Crystal, Symmetry, Case, Functional, Remark, Result
gaseous WF2Cl⁻, -, "triplet, anion of: chlorodifluorotungsten", ωB97X-D3(BJ), -, Hirshfeld partial charge on tungsten -0.08 e; Hirshfeld net atomic charge on each fluorine -0.29 e; Hirshfeld partial charge on chlorine -0.33 e; Hirshfeld spin population on the W atom 1.78; Hirshfeld ρs per F atom 0.07; Hirshfeld spin population on the Cl atom 0.09
wurtzite AlN with Y on 33.3% of the cation sites, -, "(0001) film at -3% biaxial strain, one quasi-random Al32Y16N48 cell, single domain", PBEsol, not checked against measurements, elastic modulus C11 246 GPa; elastic modulus C12 134 GPa; elastic modulus C13 130 GPa; elastic modulus C33 262 GPa; elastic modulus C44 47 GPa
a shorted capacitor of tetragonal (P4mm) BaTiO3 (001) between SrO-ended SrRuO3(001) electrodes, -, "17 cation planes thick, ending in TiO2, cubic perovskite SrRuO3 strained to fit the film, abrupt single-domain model, with Hf in place of all the outermost cations at its top interface, at the bottom electrode", PBEsol with a finer k-mesh on r2SCAN+rVV10 geometries, the same calculation in r2SCAN+rVV10 missed its lab check; a band edge may be pinned at the Fermi level; includes any change in the interface's bonding, electron barrier change ΔΦn upon polarization switching (away from the electrode minus toward it) 0.72 eV
SnAuCu, "I4/mmm, no. 139", -, PBEsol, not checked against measurements, "a-axis ρ₀λ figure of merit in the constant-mean-free-path approximation 9.24 ×10⁻¹⁶ Ω m²; ρ₀λ product along c (constant mean free path approximation) 15.9 ×10⁻¹⁶ Ω m²; directionally averaged resistivity–mean free path product, constant-λ approximation 10.7 ×10⁻¹⁶ Ω m²"
Ti5Si3(0001) slab with one Al atom substituted at the Ti site 1.1 Å below its Si/Ti-terminated surface, -, -, BEEF-vdW on rescaled rev-vdW-DF2 geometries, the same calculation in rev-vdW-DF2 missed its lab check on pure metals; reference state: not fully relaxed, segregation energy relative to the equivalent site 3.8 Å below the surface (negative if this site is favored) 0.03 eV
4H-SiC, P63mc, "Ti on Si's site next to a vacancy of C, 4H polytype, charge -1, spin 1/2, on the hexagonal site of C and the quasi-cubic site of Si, about Cs symmetry", DD-PBE0 on HSE06 geometries, -, total carbon spin population 0.26 electrons; total silicon spin population 0.43 electrons; total titanium spin population 0.31 electrons
reaction Ru(OH)* + H* → Ru* + H2O* on Ru/Si-terminated CsCl-type RuSi(110), -, -, rev-vdW-DF2, "the saddle is only one stage's, and another may be higher; DFT didn't follow the whole path", "Ru-O bond length in the transition state (breaking bond) 2.03 angstrom; O···H distance in the TS geometry (bond making) 1.46 angstrom; abs(ν_imag) at the TS, rigid slab 1011 1/cm; total net Bader charge of the adsorbed species in the TS geometry -0.61 e; ZPE correction to the forward barrier -0.05 eV"
gas-phase reaction Hf(MeCp)2(CH3)2 + SiH3NHSiH3 → Hf(N(SiH3)2)(MeCp)(CH3)2 + MeCpH, -, second reactant: a molecular model of an imide bridge; surface modeled: silicon nitride; MeCpH: 1-methylcyclopentadiene, r2SCAN-D4//ωB97X-D3(BJ), not checked against measurements, 298 K reaction enthalpy 54.7 kJ mol⁻¹
"Cl2/c-TaN(100), clean surface, distorted", -, "coverage 0.65 per nm², reacted: split into 2 × Cl (on Ta), 1 Cl-Cl bond opened", RPBE, "the thin slab distorts; the surface is metastable, as it has a lower form", shortest Cl_ads–Ta_surf bond distance 2.38 angstrom
"monoclinic HfO2, space group P21/c, anion-doped with nitrogen (3.12% of anion sites) and containing 1.56% compensating oxygen vacancies", -, "constrained to polar-phase (111) (ε_biaxial = +2%), own most stable orientation, Hf32O61N2 per cell", PBEsol, not checked against measurements, "average clamped static dielectric constant 19.2; clamped out-of-plane static dielectric constant, long axis tilted ~55° and 2-fold axis ~55° from the film normal, the normal lying within the obtuse angle 19.7; average high-frequency dielectric constant ε∞ 5.18; lowest principal static κ at fixed strain 16.1; intermediate principal value of the clamped static dielectric tensor 20.3; highest principal static relative permittivity at constant strain 21.2"
HF attack on a SiH(GeH3)2-GeH3 cluster representing SiGe with Si–Ge bond rupture in aqueous medium, -, "3 added explicit waters, c(etchant) = 1 mol/L, along the associative path", ωB97M-V/SMD//B3LYP-D4, this method missed its lab check; the change with temperature is unreliable; ωB97M-V's barriers for Ge and SiGe are far above those from measured etch rates, Gibbs free energy barrier at 80 °C (largest rise from the reactants or any preceding minimum) 115.5 kJ mol⁻¹; log10 of the Eyring rate constant per bond (s⁻¹) at 80 °C and 1 M etchant -4.2
gas-phase reaction B(nPr)3 → BH(nPr)2 + propene, -, -, CCSD(T)//PBE0-D3(BJ), not checked against measurements, ΔH_298K for the reaction 119.9 kJ mol⁻¹